First-principles data

Ga₃NAs₂ (P3m1), at 6 GPa by r²SCAN → volume per atom 18 Å^3/atom